tetragonal Mo3Ba4O10 (I4/mmm, tetragonal); r2SCAN+U; volume: 14.6 Å3/atom
Hf3AlO (Cmcm); r²SCAN; volume: 16.5 Å3/atom